DFT results

When Ca3Pd2As4 (C2/m) is calculated with DFT-LDA (remark: doubtful), the density of states within about 0.4 eV of the Fermi energy is 0.349 states/eV per atom.

When CuNiTaZn (F-43m) is calculated with optB88-vdW, the density of states within about 0.4 eV of the Fermi energy is 0.457 states/eV per atom.